r²SCAN with HSE06 band edges gives Cl incorporated on the O sublattice in gamma-TeO2 (site at 0.17 0.25 0.22, multiplicity 4, Wyckoff letter a) a no. of unpaired electrons for defect charge +1 of 0.00, a no. of unpaired electrons for defect charge 0 of 1 and a no. of unpaired electrons for defect charge -1 of 0.00. r²SCAN with HSE06 band edges predicts that interstitial Cu in aragonite-type SrCO3 has an emission linewidth at room temperature for hole capture by the -1 charge state of 0.78 eV. r²SCAN gives an isolated In impurity in θ-TaN [P-6m2] (remark: it replaces Ta) a solution energy at the solubility limit of 3.84 eV and a solute misfit volume of 4.3 Å³ per solute atom. r²SCAN+rVV10 with HSE06 band edges gives Se incorporated on the Sb sublattice in orthorhombic Ca5Al2Sb6 [Pbam] (Wyck. 4h, x/a = 0.16, y/b = 0.09, z/c = 0.5, allowed chemical potentials that minimize the defect's E_f) (remark: further charges may be stable) a formation energy E_f of the defect with charge +1 for a Fermi level at the top of the valence band of 0.69 eV and a formation energy E_f of the defect with charge -1 for a Fermi level at the top of the valence band of 2.03 eV.